Calculated properties

hybrid DFT (HSE06) predicts that tetragonal Li₂CdGeO₄ (I4̄2m, tetragonal) has a calculated band gap of 3.97 eV.
DFT (r2SCAN) predicts that tetragonal Ge₃SiO₈ (P4̄, tetragonal) has a volume of 15.6 Å³/atom.